DFT results

DFT-LDA gives polar orthorhombic (Pca21) HfO2 with Ca on 3.12% of the cation sites and Mo on 3.12% of the cation sites (stress-free, one quasi-random Hf30CaMoO64 cell) (remark: not checked against measurements) a calculated band gap (counting any defect levels) of 1.74 eV.

DFT (PBEsol) gives polar orthorhombic (Pca21) HfO2 with Sc on 6.25% of the cation sites and compensating vacancies on 1.56% of the O sites (clamped to the polar phase's (001) plane at -2% biaxial strain, in its own lowest orientation, one quasi-random Hf30Sc2O63 cell) (remark: not checked against measurements) a calculated band gap (counting any defect levels) of 3.54 eV.

DFT-LDA predicts that polar Pca2₁ Hf0.5Zr0.5O2 containing Sr on 6.25% of cation sites together with compensating O-site vacancies on 3.12% of O sites (clamped to the polar phase's (111) plane at +2% biaxial strain, in its own lowest orientation, one quasi-random Hf15Zr15Sr2O62 cell) (remark: not checked against measurements; the best-oriented polar phase is strongly distorted) has a calculated band gap (counting any defect levels) of 3.75 eV.

HSE06 on r²SCAN+rVV10 geometries predicts that polar orthorhombic (Pca21) HfO2 with La on 6.25% of the cation sites and Nb on 6.25% of the cation sites ((001) film at +2% biaxial strain, one quasi-random Hf28La2Nb2O64 cell, lowest unconstrained path found for polarization reversal in 32 formula units) has a calculated band gap (at the transition state) of 4.72 eV.

DFT (r2SCAN) predicts that Be/Ti co-doped rocksalt AlN with 8.33% Be and 8.33% Ti on the cation sites (stress-free, one quasi-random Al40Be4Ti4N48 cell) (remark: the same calculation in HSE06 missed its lab check) has a calculated band gap (counting any defect levels) of 1.69 eV.

HSE06 on r²SCAN+rVV10 geometries gives polar orthorhombic (Pca21) Hf0.5Zr0.5O2 with Ti on 12.5% of the cation sites ((001) film at -2% biaxial strain, one quasi-random Hf14Zr14Ti4O64 cell, uniform polarization reversal through the tetragonal structure) a calculated band gap (at the transition state) of 4.68 eV.

HSE06 on r²SCAN+rVV10 geometries predicts that antipolar orthorhombic (Pbca) ZrO2 with Ti on 12.5% of the cation sites (clamped to the polar phase's (001) plane at +2% biaxial strain, in its own lowest orientation, one quasi-random Zr28Ti4O64 cell) (remark: not checked against measurements) has a calculated band gap (counting any defect levels) of 4.51 eV.

HSE06 on r²SCAN+rVV10 geometries gives a rock-salt CaO supercell with 2 of its 16 Ca atoms replaced by Ba (one quasi-random cell, stress-free, space group Fmmm) (remark: not checked against measurements) a calculated band gap of 4.77 eV.

HSE06 on r²SCAN+rVV10 geometries predicts that polar Pca2₁ Hf0.25Zr0.75O2 containing Sc on 6.25% of cation sites together with compensating O-site vacancies on 1.56% of O sites (stress-free, one quasi-random Zr23Hf7Sc2O63 cell, uniform polarization reversal through the tetragonal structure) has a calculated band gap (at the transition state) of 5.47 eV.

HSE06 on r²SCAN+rVV10 geometries predicts that Sr-site co-doped Ruddlesden-Popper Sr4Ti3O10 (1 La + 1 Na per 2-formula-unit cell) (lowest arrangement found, stress-free, space group P1) (remark: not checked against measurements; the Ruddlesden-Popper cell can't hold tilts that may lower it) has a calculated band gap of 3.53 eV.

HSE06 on r²SCAN+rVV10 geometries predicts that antipolar orthorhombic (Pbca) HfO2 with Ho on 18.8% of the cation sites and compensating vacancies on 4.69% of the O sites (stress-free, one quasi-random Hf26Ho6O61 cell) (remark: not checked against measurements; a more distorted form of the stress-free antipolar phase is lower; 4f levels left out) has a calculated band gap (counting any defect levels) of 5.57 eV.

HSE06 on r²SCAN+rVV10 geometries gives polar Pca2₁ ZrO2 containing Er on 6.25% of cation sites together with compensating O-site vacancies on 1.56% of O sites ((111) film at +2% biaxial strain, one quasi-random Zr30Er2O63 cell, uniform polarization reversal through the tetragonal structure) (remark: 4f levels left out) a calculated band gap (at the transition state) of 5.16 eV.